DFT results

r2SCAN+rVV10 gives Ba12Pd5Cu [C2/m, monoclinic] a (ρλ)_max (worst transport axis) of 52.9 ×10⁻¹⁶ Ω m².